Q: What does rev-vdW-DF2 give for hexagonal-diamond germanium (+3.6% equibiaxial strain in (0001))?
A: The E$_{strained}$ − E$_{unstrained}$ is 27.15 meV per atom and the direction-averaged in-plane stress σ$_{ip}$ (positive for tension) is 4.661 GPa.

Q: What does DFT-PBEsol give for α-cesium lead tribromide (+3% equibiaxial strain in (111))?
A: The E$_{strained}$ − E$_{unstrained}$ is 4.282 meV per atom and the direction-averaged in-plane stress σ$_{ip}$ (positive for tension) is 0.594 GPa.

Q: What does DFT (LDA) give for ordered PbTi$_{0.5}$Hf$_{0.5}$O$_{3}$ in Pmm2, orthorhombic (-1% equibiaxial strain in (001))?
A: The E$_{strained}$ − E$_{unstrained}$ is 2.193 meV per atom and the direction-averaged in-plane stress σ$_{ip}$ (positive for tension) is -2.498 GPa.

Task: estimate the MACE-MPA-0 (machine-learned potential) result for Pb$_{2}$TiSnO$_{6}$ in P4mm, tetragonal (under uniaxial strain of -1.2% in the [001] direction).
Answer: E$_{strained}$ − E$_{unstrained}$ 0.290 meV per atom and uniaxial stress (tension positive) -0.608 GPa

Q: What does PET-OMat-S (machine-learned potential) give for LN in P2$_{1}$/c, monoclinic (uniaxial [010] strain of +3%, laterally clamped)?
A: The E$_{strained}$ − E$_{unstrained}$ is 4.762 meV per atom and the uniaxial stress (tension positive) is 3.888 GPa.

Task: estimate the DFT-PBEsol result for ordered CuIn$_{0.5}$Ga$_{0.5}$Se$_{2}$ in I$\bar{4}$, tetragonal (-1.5% equibiaxial strain in (100)).
Answer: E$_{strained}$ − E$_{unstrained}$ 2.478 meV per atom and direction-averaged in-plane stress σ$_{ip}$ (positive for tension) -1.121 GPa

Q: What does MACE-MPA-0 (machine-learned potential) give for SrAg$_{2}$ZrSn$_{2}$ in R3m, rhombohedral (+1.6% biaxial strain parallel to (0001), zero out-of-plane strain)?
A: The E$_{strained}$ − E$_{unstrained}$ is 5.557 meV per atom and the direction-averaged in-plane stress σ$_{ip}$ (positive for tension) is 2.049 GPa.

Q: What does EAM (force field) give for Ni$_{2}$Cu$_{3}$Al in Pm, monoclinic (-1.2% equibiaxial strain in (001))?
A: The E$_{strained}$ − E$_{unstrained}$ is 2.315 meV per atom and the direction-averaged in-plane stress σ$_{ip}$ (positive for tension) is -2.623 GPa.